Simulation summary

a-In–Ga–Zn–O with cation ratio In:Ga:Zn = 10:1:1, O atom (bonded to 2 In and 1 Ga; 2.84 Å from the defect) at an O vacancy holding two H (charge +2; as one H on metal and a hydroxyl; the missing O was bonded to 2 Ga and 1 Zn; nearest metals Ga at 1.8 Å, Zn at 1.9 Å, Ga at 2.8 Å, Ga at 3.2 Å and In at 3.5 Å) by DFT-r2SCAN (remark: such values missed their lab check; a learned potential made the glass) → ¹⁷O quadrupole coupling constant (C_Q) 4.89 MHz, ηQ 0.31